DFT results

BEEF-vdW gives SrCaSi₄(11-20) surface (P-3m1, #164) (7.8 Å film) a density of electronic states g(E) within roughly 0.2 eV on either side of the Fermi level of 0.347 states/eV per atom.

r2SCAN meta-GGA gives the neutral point defect Hᵢ in rubidium copper trichloride (RbCuCl₃) (C2/c, #15) (40-atom cell) a total spin moment per cell of 7 μ_B and a largest local spin magnetic moment μ_spin of 0.577 μ_B.

DFT (PBEsol) gives BaGaAl(11-20) surface (P-6m2, #187) (8.9 Å film) a work function φ of 3.1 eV.

mBEEF predicts that Pb substituting for Nb in InNbO4 (P2/c) (1 in 4) has a calculated width of the largest electronic gap close to E_F of 2.861 eV and a calculated HOMO-LUMO gap of 0.000 eV.